First-principles data

formula	space group	case	functional	result
CrRh₅	No. 123	[100] axis strained uniaxially by -2.4%	LDA	calculated bandgap energy 0.00 eV
HfSi	No. 65	-	LAK	calculated bandgap energy 0.00 eV
SrAl2As2	R-3m	-	r2SCAN+rVV10	orientationally averaged effective hole mass (harmonic average) 0.172 m0
AuAgF₆	No. 147	-	GGA-PBEsol	E_f -0.94 eV atom⁻¹